DFT results

Formula & Space group & Case & Method & Remark & Result & measured \\
\hline
Cu$_7$RuV$_8$O$_{32}$ & C2/m & - & DFT-r2SCAN & - & calculated E$_g$ 0.00 eV & - \\
Ag2S2O7 & C2/c & (110) surface & r2SCAN+rVV10 & - & E$_{surf}$ 0.42 J m⁻² & - \\
CaScHf2ON3 & P4/nmm & - & DFT-r2SCAN & - & net magnetization 0.00 Bohr magnetons per atom & - \\
CsTh$_2$I$_5$ & Pbcm & - & r2SCAN+rVV10 & - & volume per atom 40.5 A^3/atom & - \\
MoAlB MAB phase (010) & - & - & DFT-r2SCAN & - & E$_{surf}$ 1.98 J m⁻² & - \\
Na$_2$Li$_9$Ti$_{19}$WB$_{48}$ & R3m & - & DFT-r2SCAN & - & net magnetization 0.00 Bohr magnetons per atom & - \\
LaRh$_2$P$_2$ & I4/mmm & - & DFT-r2SCAN & - & volume per atom 16.7 A^3/atom & - \\
Ba$_3$SiTe$_5$ & Pna2$_1$ & - & DFT-HSE06 & - & calculated minimum direct energy gap 2.03 eV & - \\
CaMg$_2$AsP & P3m1 & - & derived from a search for surface states (r2SCAN) & - & semilocal E$_g$(surface)/E$_g$(bulk) 100 % & - \\
magnesium tetraphosphide (MgP$_4$) & P2$_1$/c & - & r2SCAN+rVV10 & - & formation energy per atom -0.40 eV/atom & - \\
Cu$_3$Sc$_5$In$_2$S$_{10}$ & P2/m & - & r2SCAN+rVV10 & - & net magnetization 0.00 Bohr magnetons per atom & - \\
Ti$_3$AlGeSi$_4$ (113) & Cmc2$_1$ & - & DFT-r2SCAN & - & E$_{surf}$ 1.70 J m⁻² & - \\
PdBi & Pmma & no spin & r2SCAN+rVV10 & - & density 11.68 g cm⁻³; crystal binding energy relative to isolated atoms 3.73 eV/atom; DOS at the Fermi level 0.489 per eV per atom & PdBi (sobolevskite, P63/mmc): density = 11.88 g/cm³ (X-ray density) \\
BeSnP$_2$ & Pna2$_1$ & - & r2SCAN+rVV10 & - & volume per atom 19.7 A^3/atom & - \\
KTaN2 & R-3m & (10-17) surface & DFT-r2SCAN & - & E$_{surf}$ 0.74 J m⁻² & - \\
TiTa$_2$CO$_2$ & Amm2 & - & DFT-r2SCAN & - & density 11.02 g cm⁻³; decomposition energy ΔE$_d$ (compound minus competing phases) 358 meV per atom; crystal binding energy relative to isolated atoms 7.31 eV/atom; DOS at the Fermi level 0.14 per eV per atom & - \\
ZnGa$_2$SnN$_4$ & Pmn2$_1$ & nitrogen monovacancy (VN) & the study of a defect in DD-RSH-CAM (on r2SCAN's structures) & - & distance of the deepest anion-vacancy transition level from the closest band edge in DD-RSH-CAM 0.32 eV & - \\
Mo2GaN & P63/mmc & (10-10) surface & DFT-r2SCAN & - & WF 4.63 eV & - \\
NaBiNiWO6 & R3 & - & DFT-HSE06 & - & volume per atom 11.9 A^3/atom & - \\
Ru$_3$Ge & C2/m & - & DFT (LDA) & - & volume per atom 13.2 A^3/atom & - \\
Sc2HfO5 & C2/c & - & DFT-r2SCAN & without LO-TO splitting & ω$_{max}$(Γ) 749 cm⁻¹ & - \\
KSi2As2 & Immm & - & r2SCAN+rVV10 & - & net magnetization 0.00 Bohr magnetons per atom & - \\
Cs$_3$Li$_2$GeAsP$_2$ (100) & Cmcm & - & r2SCAN+rVV10 & - & χ (semilocal DFT) 1.84 eV; ionization potential (semilocal DFT) 2.99 eV & - \\
Y$_2$ZnSe$_4$ & R$\bar{3}$m & - & DFT-r2SCAN & - & bulk modulus 59 GPa & - \\
GdHf$_6$NbO$_{16}$ & P1 & - & DFT-r2SCAN & - & volume per atom 11.7 A^3/atom & - \\
Sc$_3$O$_4$F & C2/m & - & DFT-r2SCAN & - & volume per atom 13.4 A^3/atom & - \\
Co$_7$Ga & Fm$\bar{3}$m & - & DFT-r2SCAN & - & largest local moment 1.95 μ_B; μ_0M_s 1.56 T; spin polarization ratio at the Fermi energy (absolute value) 69 %; energetic preference for ferromagnetism over the lowest-lying alternative ordering 123 meV per magnetic atom & - \\
NiGe2F6 & Pa-3 & - & r2SCANh & - & volume per atom 16.2 A^3/atom & - \\
Y3IrO & Cmcm & (010) surface & DFT-r2SCAN & - & WF 3.12 eV & - \\
LiPtRhO$_4$ & P4$_1$22 & - & a fit to the RPA's screening (on r2SCAN's bands) & - & screening wave vector 1.39 Å⁻¹ & - \\
Sb$_2$(PO$_4$)$_2$(P$_2$O$_7$) & P$\bar{3}$ & (0001) surface plane & band alignment in G0W0 (on r2SCAN's bands) & - & E$_{vac}$ − E$_{VBM}$ at the G0W0 level 12.07 eV; electron affinity χ of the lowest-energy surface from G_0W_0 7.14 eV & - \\
Tc$_3$Si & C2/m & - & DFT-r2SCAN & - & density 9.94 g cm⁻³; decomposition energy ΔE$_d$ (compound minus competing phases) -26 meV per atom; crystal binding energy relative to isolated atoms 6.20 eV/atom; DOS at the Fermi level 0.54 per eV per atom & Tc3Si (phase not stated): density = 9.822 g/cm³ (X-ray) \\